At the B2GP-PLYP-D3(BJ)//ωB97X-D3(BJ) level, the gas-phase ion-pair formation e⁻ + B(allyl)Cl2 → B(allyl)Cl⁺ + Cl⁻ + e⁻ (remark: not checked against measurements) shows a minimum energy thermochemically required for the reaction at 0 K of 8.23 eV.

According to scalar-relativistic PBE0, a free pair of neutral rubidium and bismuth atoms (ΔE = E_pair − ΣE_atom, lowest electronic state identified) (remark: not checked against measurements) has a V(r = 0.8 Å) of 720.5 eV, a V(r = 0.9 Å) of 449.3 eV and a V(r = 1 Å) of 288.7 eV.

At the RPBE level, substitutional Al on Co sites at the Σ11 (113)[11̄0] STGB in fluorite CoSi₂ (solute coverage 1.07 atoms/nm²) (remark: not checked against measurements) shows a ΔE_seg, most stable site, referenced to the like site in bulk CoSi₂ (negative for binding) of -0.83 eV.

At the PBEsol on rescaled r2SCAN geometries (VASP) level, substitutional Be on the Ag site at the (111) intrinsic stacking fault in cubic silver (Fm-3m) (ΔE = E(site) − E(bulk site)) (remark: not checked against measurements) shows a site energy ΔE in a hexagonal (ABA) stacking environment, 1.2 Å from the central plane of the planar defect of -0.016 eV and a relative energy of the site with local cubic stacking at a distance of 3.6 Å from the middle of the fault of -0.002 eV.

According to RPBE, a single molybdenum adatom on Co(0001) whose surface layer is a quarter Si (remark: the added element's arrangement is assumed) has a distance to the closest Co atom at the energetically most favorable site of 2.20 Å, a z_ad − z_top(clean) at the lowest-energy site of 1.52 Å, a Bader partial charge at the energetically preferred site of 0.24 e and a Hirshfeld spin moment (absolute value) of the adsorbed atom at its global-minimum adsorption site of 0.49 μ_B.

At the ωB97X-D3(BJ) level, gaseous CF2I2⁺ (doublet, rearranged, cation of: difluorodiiodomethane) shows a Hirshfeld charge on C of 0.14 e, a Hirshfeld atomic charge of each F of -0.01 e, a Hirshfeld atomic charge of each I of 0.43 e, a Hirshfeld spin population on the C atom of 0.02, a Hirshfeld spin density on each fluorine atom of 0.00 and a Hirshfeld spin density on each iodine atom of 0.49.

According to r2SCAN, an O atom (bonded to 2 In and 1 Zn; to 3 In and 1 Zn without the defect; 2.70 Å from the defect) at an O vacancy holding one H (charge -1; as H on metal; the missing O was bonded to 2 In, 1 Ga and 1 Zn; nearest metals Zn at 1.8 Å, In at 1.8 Å, Ga at 1.9 Å, In at 2.7 Å and Ga at 3.3 Å) in amorphous InGaZnO4 (cooled at 270 K/ps) (remark: not checked against measurements; a learned potential made the glass; it may ionize in a larger cell; metals trap two of the electrons, and in HSE06 such forms are almost never as stable as charge +1; includes a lasting rearrangement of the glass; without the cell's charged background, about 0.2 eV higher per unit of positive charge; with the core hole its sign may differ) has an initial-state contribution to the O 1s binding energy shift from the average over O atoms in the defect-free film of -0.67 eV and a defect-induced initial-state shift in the O 1s binding energy of the same atom of -0.39 eV.

According to PBEsol + harmonic transition-state theory on rescaled r2SCAN geometries and vibrations, Fᵢ diffusion in orthorhombic nickel monosilicide (Pnma, orthorhombic) (kick-out path with F replacing lattice Si, fastest axis [010]) (remark: not checked against measurements; most of the impurity would be trapped at vacancies, so a measured diffusivity would be lower) has a log₁₀[D(100 °C)/(m² s⁻¹)] of -13.1, a log₁₀[D(400 °C)/(m² s⁻¹)] of -10.2, a log₁₀[D(800 °C)/(m² s⁻¹)] of -8.9, an apparent activation energy of the diffusion coefficient at 400 °C of 0.48 eV and a log₁₀ of the diffusivity prefactor in m²/s at 400 °C of -6.7.

According to r2SCAN+rVV10, w-Al₀.₈₃Sc₀.₁₇N:Ga with Ga at 50% of cation sites (no applied stress, one SQS realization with cell contents Ga₂₄Al₁₆Sc₈N₄₈) has an effective coordination number around Ga of 4.0, a mean interatomic distance from Ga to its bonded neighbors of 1.951 Å, an effective coordination number around Al of 4.0, a mean interatomic distance from Al to its bonded neighbors of 1.899 Å, an effective coordination number around Sc of 4.0 and a mean interatomic distance from Sc to its bonded neighbors of 2.068 Å.

At the r2SCAN+rVV10//rev-vdW-DF2 level, the decomposition of adsorbed hexafluoroacetylacetonate to adsorbed CF₃C(O)CC(CF₃)O and adsorbed H on Rh(111) (hfac: hexafluoroacetylacetonate) (remark: not checked against measurements; the slab's lower magnetic state isn't used) shows a reaction energy relative to isolated adsorbed species, without coadsorbate interactions of 0.27 eV.

According to HSE06, Al on In's site with added H near the interface of amorphous HfO2 on amorphous In3GaZn2O8 (3.3 Å into the amorphous In3GaZn2O8 from interface 1) (remark: one site in one model; not checked against measurements) has a H binding energy at fixed charge state q = +1 (free-atom reference, positive = bound) of 4.70 eV, a binding energy with respect to atomic H (positive = exothermic binding) at E_F = E_V + E_g/2 of amorphous In₃GaZn₂O₈ of 3.74 eV and a H binding energy with E_F at the conduction band edge of a-In₃GaZn₂O₈ (free-atom reference, positive = bound) of 2.61 eV.

According to PBEsol on r2SCAN geometries, an added Li atom in a-ZrO₂ (defect charge +1, E_F at mid-gap, mean over cells (lowest-energy site in each)) (remark: not checked against measurements; a learned potential made the glass) has a dissolution energy relative to bulk Li of -2.71 eV and an insertion energy relative to an isolated Li atom of -4.39 eV.

According to transition-state theory on r2SCAN+rVV10, MoO2Cl2 adsorbed on a full inhibitor layer of iodoethane (bound by EtI + H* → C2H5* + HI; 4.5 per nm²) on amorphous Al₂O₃ with 7.2×10¹⁴ OH/cm² (supercell area 1.11 nm², p_gas = 10 Pa) (remark: not checked against measurements; one patch of a glass that a learned potential made; the slab has a lower form; with estimated vibrations) has a log10 θ_eq of the intact molecule at 400 °C, neglecting reactions of -6.5.

At the r2SCAN+rVV10 level, the reaction O-H* + SnCl4 → O-SnCl3* + HCl (first ligand exchange) on hydroxylated rutile SnO₂(110) with 4.7 terminal and 4.7 bridging OH groups per nm² (periodic surface cell, 1.29 nm²) (remark: this method missed its lab check on barriers; a higher saddle may lie on the way; no saddle was found; sensitive to the slab's thickness) shows an energy barrier measured from the adsorbed state of 1.22 eV and a max(E_j − E_i) over all states i and later states j of the reaction path, including the desorbed state of 1.22 eV.

According to a mean-field microkinetic model on optB88-vdW//rev-vdW-DF2 (worse than guessing on published processes), Ru grown on Ru(0001) by thermal ALD from alternating Ru(C₆H₆)(chd) and H₂ pulses (doses: 10 Pa for 2 s then 100 Pa for 10 s, with 5 s purges, chd: 1,3-cyclohexadiene) (remark: this model missed its lab check; the model has no sink for the precursor's carbon, so any that stays limits growth; no growth of Ru, with solid C favoured; that may be false, as this functional puts deposition too far uphill; a gap in growth may be false, as a full layer can jam in the model) has a net number of Ru atoms deposited per unit area per cycle at 200 °C of 0.00 atoms/nm² and a net number of Ru atoms deposited per unit area per cycle at 300 °C of 0.010 atoms/nm².

According to r2SCAN+rVV10, w-Al₀.₇₅Sc₀.₂₅N:La with La at 8.33% of cation sites ((0001)-oriented film at -3% biaxial strain, single Al₃₂Sc₁₂La₄N₄₈ special quasirandom structure) (remark: not checked against measurements) has a piezoelectrically stiffened longitudinal sound velocity along the c axis of 8.72 km/s.

At the r2SCAN+rVV10 level, Pb substituting for Se in free-standing monolayer 2H-WSe₂ (remark: such values missed their lab check) shows a (-1/-2) double acceptor level above the valence band of 2.15 eV, a (-1/-2) double acceptor level below the conduction band of -0.45 eV and a charge-state transition energy E(-1/-2) on the absolute vacuum scale of -3.19 eV.

According to r2SCAN-D4//ωB97X-D3(BJ), the gas-phase dissociative electron attachment e⁻ + SnH3Et → SnH3 + C2H5⁻ (remark: not checked against measurements) has a minimum energy thermochemically required for the reaction at 0 K of 2.88 eV.

According to PBE0-D3(BJ)//ωB97X-D3(BJ), the gas-phase dissociation CF3C≡CF → C3F3 + F (parent molecule: tetrafluoropropyne) (remark: not checked against measurements) has a 0 K bond dissociation energy of 4.69 eV.

According to r2SCAN+rVV10, the reaction F(g) → F(surface) on aluminum (111) surface, bare before adsorption, with 1.2 × 10¹⁴ F atoms/cm² adsorbed (0.83 nm^2 surface supercell) (remark: this method missed its lab check) has an integral reaction energy at this coverage, averaged from zero coverage of -5.06 eV.

At the PBEsol level, Na at an interstitial site (Naᵢ) in monoclinic ordered Hf₀.₅Zr₀.₅O₂ (Pc, monoclinic) (atomically ordered alloy, minimum-energy site along the migration pathway) (remark: a rival form or path lies close; not checked against measurements) shows a P_min (q = +1, E_F at VBM), lowest principal value of the elastic dipole tensor P_ij (P > 0 for expansion) of 12.8 eV, an intermediate principal component of the defect elastic dipole in charge state +1, Fermi energy at the valence-band maximum, positive for a defect that expands the host of 13.1 eV and a highest elastic dipole principal value for the defect with charge +1, Fermi level at the top of the valence band (expansion positive) of 18.5 eV.

According to DD-RSH-CAM, Si at an interstitial site (Siᵢ) in corundum-type gallium sesquioxide has a nearest-neighbour Si–O distance, charge state +4 of 1.78 Å, a nearest-neighbour Si–O distance, charge state +2 of 1.64 Å and a nearest-neighbour Si–O distance, charge state 0 of 1.78 Å.

At the PBEsol level, orthorhombic PdLa (Cmcm, orthorhombic) (remark: not checked against measurements) shows an a-axis ρ₀λ figure of merit in the constant-mean-free-path approximation of 12.8 ×10⁻¹⁶ Ω m², a ρ₀λ product along b (constant mean free path approximation) of 16.1 ×10⁻¹⁶ Ω m², a ρ₀λ product along c (constant mean free path approximation) of 9.20 ×10⁻¹⁶ Ω m² and a ρλ averaged over directions at constant λ of 12.1 ×10⁻¹⁶ Ω m².

According to r2SCAN, lanthanum- and scandium-doped Pca2_1 Hf₀.₅Zr₀.₅O₂ with the two dopants on 6.25% and 6.25% of the cation sites respectively and 3.12% of the O sites vacant for charge compensation (no applied stress, one SQS realization with cell contents Hf₁₄Zr₁₄La₂Sc₂O₆₂) (remark: not checked against measurements; the polar phase is strongly distorted) has an orientationally averaged ε_∞ of 4.78.